Mo-doped ZnO (P63mc, 2.78% of Zn sites substituted, 1.2×10²¹ cm⁻³), neutral impurities periodically arranged on sites of 3m symmetry, undoped crystal's r2SCAN cell dimensions, no spin-orbit interaction
functional: LAK on r2SCAN geometries
remark: not checked against measurements
mean energy of the lowest minority-spin Mo d level in the conduction band (above the valence band edge): 3.37 eV
bottom of the lowest minority-spin Mo d level in the conduction band (above the valence band edge): 3.34 eV
top of the lowest minority-spin Mo d level in the conduction band (above the valence band edge): 3.41 eV
filling of the lowest minority-spin Mo d level in the conduction band: 0.0 %
share on Mo of the lowest minority-spin Mo d level in the conduction band: 70 %

Mo-doped SnO2 (P42/mnm, 3.12% of Sn sites substituted, 8.6×10²⁰ cm⁻³), neutral dopants in a periodic supercell, undoped r2SCAN lattice parameters, without SOC
functional: TASK on r2SCAN geometries
remark: not checked against measurements
mean energy of the lowest minority-spin Mo d level in the conduction band (above the valence band edge): 4.61 eV
bottom of the lowest minority-spin Mo d level in the conduction band (above the valence band edge): 4.43 eV
top of the lowest minority-spin Mo d level in the conduction band (above the valence band edge): 4.72 eV
filling of the lowest minority-spin Mo d level in the conduction band: 0.0 %
share on Mo of the lowest minority-spin Mo d level in the conduction band: 72 %

Mo-doped SnO2 (P42/mnm, 2.08% of Sn sites substituted, 5.7×10²⁰ cm⁻³), neutral dopants in a periodic supercell, undoped r2SCAN lattice parameters, without SOC
functional: r2SCAN meta-GGA
remark: not checked against measurements; dopant states pin the Fermi level, so the carrier count is an estimate
mean energy of the lowest minority-spin Mo d level in the conduction band (above the valence band edge): 3.71 eV
bottom of the lowest minority-spin Mo d level in the conduction band (above the valence band edge): 3.59 eV
top of the lowest minority-spin Mo d level in the conduction band (above the valence band edge): 3.83 eV
filling of the lowest minority-spin Mo d level in the conduction band: 0.0 %
share on Mo of the lowest minority-spin Mo d level in the conduction band: 72 %